tin lead germanide (SnPbGe$_{2}$) [#160], +0.5% uniaxial strain along [0001] by PBE → mean ε$_{trans}$ -0.107 %
cadmium mercury telluride (Cd$_{6}$HgTe$_{7}$) [#160], +3% uniaxial strain along [0001] by PBE → mean ε$_{trans}$ -0.795 %